transition-state theory on HSE06-D3(BJ)//r2SCAN+rVV10 run on amorphous SiO2 with 4.1 OH per nm², reaction O-H* + O-Si(OH)3* → (O)2Si(OH)2* + H2O (condensation; following O-H* + SiCl4 → O-SiCl3* + HCl and then O-SiCl3* + H2O → O-SiCl2(OH)* + HCl and then O-SiCl2(OH)* + H2O → O-SiCl(OH)2* + HCl and then O-SiCl(OH)2* + H2O → O-Si(OH)3* + HCl; the grafted Si is bonded to one O of the surface), 1.45 nm² cell (remark: not checked against measurements; one patch of a glass that a learned potential made; this method's largest rise lies between other states) finished: common logarithm of the barrier-crossing rate coefficient in s⁻¹ at 100 °C = -2.9, common logarithm of the barrier-crossing rate coefficient in s⁻¹ at 200 °C = 0.2, common logarithm of the barrier-crossing rate coefficient in s⁻¹ at 300 °C = 2.2, common logarithm of the barrier-crossing rate coefficient in s⁻¹ at 400 °C = 3.6
r2SCAN on r2SCAN+rVV10 geometries run on free-standing (001) slab of polar orthorhombic (Pca21) HfO2 with 6 cation layers, [001] polar axis, two-sided H2O adsorption, 3 per side per 26 Å² cell, sides defined by the as-cut polarization (remark: not checked against measurements; the film left that phase as it relaxed, and what it became depends on the search) finished: surface excess energy per unit area relative to the parent crystal and gaseous H2O at 0 K, averaged over both sides = -0.540 J m-2, energy with respect to the bulk monoclinic (P21/c) phase and isolated H2O at 0 K = -85.4 meV per cation